Simulation summary

DFT-r2SCAN run on amorphous oxide of In and Ga in the atomic ratio 1:2, In atom (neighbours O at 2.07, 2.15, 2.23 and 2.27 Å; nearest metal Ga at 3.15 Å; 5.0 Å from the defect) at an O vacancy holding one H (charge 0; as H on metal; the missing O was bonded to 3 Ga; nearest metals Ga at 1.6 Å, Ga at 2.2 Å, Ga at 2.6 Å, Ga at 2.8 Å and Ga at 3.1 Å) (remark: not checked against measurements; a learned potential made the glass; this method's Ga and In couplings were 30 to 70% too small in two measured radicals; the isotropic part lacks core polarization; this form is never the stable one in HSE06) finished: isotropic ¹¹⁵In HFCC = 1829 MHz, smallest-magnitude eigenvalue of the In-115 hyperfine matrix = 1777 MHz, intermediate-magnitude principal value of the ¹¹⁵In hyperfine tensor = 1782 MHz, largest-magnitude eigenvalue of the In-115 hyperfine matrix = 1928 MHz
DFT-r2SCAN run on amorphous 10:1:1 indium-gallium-zinc oxide, In atom (bonded to 5 O; 3.20 Å from the defect) at an O vacancy with one H 2.5 Å away (charge -1; as H on metal; the missing O was bonded to 2 In and 1 Ga; the metals nearest to the vacant site are In at 1.4 Å, Ga at 1.6 Å, In at 2.2 Å, In at 3.2 Å and In at 3.5 Å) (remark: such values missed their lab check, which had only other elements; a learned potential made the glass; metals trap two of the electrons, and in HSE06 such forms are almost never as stable as charge +1) finished: ¹¹⁵In quadrupolar coupling constant C_Q = -244 MHz, quadrupole asymmetry parameter η = 0.32
PBEsol ΔSCF on r²SCAN geometries run on α-alumina (R-3c), aluminum-site lanthanum paired with aluminum-site germanium (LaAl–GeAl), charge -1, atom: O with 2 Al at 1.79 to 1.90 Å, 1 La at 2.13 Å and 1 Ge at 2.20 Å, 2.1 Å from the defect (remark: such values missed their lab check) finished: change in oxygen 1s binding energy from its perfect-crystal value = -1.57 eV
DFT-r2SCAN run on wurtzite GaN (P63mc), Ca on Ga's site next to interstitial F, charge -2, Cs symmetry, local vibrational mode: the 5th highest of 8 found about its light atoms, mostly of atoms other than the defect's F, in a phonon gap (remark: further local modes may be missing) finished: fraction of the mode's kinetic energy on one N atom 2.40 Å from the defect F atom = 0.36, mode kinetic energy fraction on the larger contributor of 2 nearby N atoms = 0.15, fraction of the mode's kinetic energy on a nearby N atom (smaller contribution of 2 such atoms) = 0.14, fraction of the mode's kinetic energy localized on the defect's F atom = 0.08, mode KE fraction on one Ca (2.07 Å from defect F) = 0.07
RPBE on rescaled r²SCAN geometries run on cubic CoAl (cobalt aluminide) (Pm-3m), P at a vacancy trap on the Al sublattice, P adjacent to 8 Co and 6 Al, including the cost of creating the vacancy, PH3 as P source with H2 as by-product, elemental reservoir for the removed Al (remark: not checked against measurements; run without spin, though r2SCAN would give the crystal moments) finished: solution energy without ZPE correction = 1.06 eV, ZPE-corrected solution energy (ZPE from r2SCAN) = 0.88 eV
rev-vdW-DF2 run on SiH2Cl on Co/Si-terminated CoSi(100) with preadsorbed acac (2.6 nm⁻²), 1.56 nm² cell, acac: acetylacetonate (remark: this method missed its lab check on clean surfaces; the clean surface's cell may differ in width) finished: change in E_ads with respect to the pristine surface (positive = less strongly bound) = 0.75 eV
HSE06 (relaxed in HSE06) run on oxygen interstitial (O_i) in amorphous In-Ga oxide with In:Ga = 1:1, site whose q = 0 optimized structure is a peroxide, cation distances 1.94 Å (Ga) and 2.27 Å (In) for one O, 1.89 and 2.07 Å (both Ga) for the other (remark: a learned potential made the glass; not checked against measurements, and a related check on crystals missed; one site in one model) finished: (0/-1) CTL below the CBM = 0.17 eV, (-1/-2) CTL below the CBM = 1.15 eV, (0/-2) CTL above the VBM = 2.00 eV, (0/-1) CTL above the VBM = 2.49 eV, (-1/-2) CTL above the VBM = 1.51 eV
DFT-r2SCAN run on cubic AuAl2 (purple plague) (Fm-3m), interstitial sulfur (S_i), ground-state site, S displaces host Au from its site, 4-fold Al coordination, ejected Au off the lattice (remark: rough, from a coarse k-mesh) finished: defect relaxation volume = 16.9 Å3